First-principles data

r2SCAN predicts that a Si₂Ge≡Ge• centre near the SiO2/relaxed Si0.5Ge0.5(001) interface (0.5 Å into the Si0.5Ge0.5 from interface 2, total charge 0, reaction: Ge-H + NH3 → Ge-NH2 + H2) (remark: one path at one site in one model; an end point may not be fully relaxed; not checked against measurements) has an energy of the transition state relative to the neutral passivated site alone and NH3 in the gas of 1.44 eV and an energy of the final state relative to the neutral passivated site alone and NH3 in the gas of 1.19 eV.

HSE06 predicts that a near-interface As dangling bond backed by Al, Ga and In (one each) in an Al2O3 on As-terminated In0.5Ga0.5As(001) stack (1.0 Å into the In0.5Ga0.5As from interface 2, the lower As-terminated (001) face of In0.5Ga0.5As against Al2O3, total charge 0, reaction: As-H + NH3 → As-NH2 + H2) (remark: one path at one site in one model; an end point may not be fully relaxed; more than one step, with one saddle converged; not checked against measurements) has an energy of the transition state relative to the neutral passivated site alone and NH3 in the gas of 2.56 eV.